Calculated properties

- La₂NiVO₆ in P4/mmm: DFT-PBE atomic volume 11.7 Å³ per atom
- In₃Ga₃NAs₅ in Pm, uniaxially strained by -0.8% along [001]: DFT (LDA) E_strained − E_unstrained 0.559 meV per atom, axial stress under uniaxial loading (tensile positive) -0.996 GPa